| Compound | Symmetry | System | Functional | Result |
|---|---|---|---|---|
| orthorhombic CuAl(001) slab | Pmma | slab: large | DFT-r2SCAN | Ead of Cl using r²SCAN -0.95 eV |
| tetragonal Cr2Al(001) slab | I4/mmm | slab: large | DFT-r2SCAN | Ead of Cl using r²SCAN -2.09 eV; ΔE_ads(OH) at the r²SCAN level -1.24 eV; E_ads(Cl) − E_ads(OH) (r²SCAN) -0.86 eV |